Calculated properties

## Ti₃Se₄ (110) surface (C2/m), Se termination above Ti and Se
r²SCAN results
surface energy: 0.74 J/m2

## C₁₁H₁₆NO₅P (001) surface (P2₁), H termination above H and 2 C
r²SCAN+rVV10 results
surface energy: 0.09 J/m2

## BaYF5 (C2/c), (110) surface, ending in F over Ba
r²SCAN results
surface energy: 0.55 J/m2

## Cs₂PdI₂Br₄ (100) surface (I4/mmm), 2 Br termination above Cs₂PdI₂
r²SCAN+rVV10 results
surface energy: 0.23 J/m2